t-HfO₂ (100), 3.6 Å slab; HSE06@PBE; computed band gap 5.7 eV; vs experimental value: bulk HfO2 (phase not stated): band gap = 5.8 eV (approximate)
FeTi₂S₂Se₂ (110) (C2/m), 9.7 Å slab; DFT (r2SCAN) (remark: doubtful); computed band gap 0.0 eV
Sc₂TaNbO₈ (C222); hybrid DFT (HSE06); computed band gap 3.7 eV
In₅P₄Sb (I-4m2); optB88-vdW; computed band gap 0.0 eV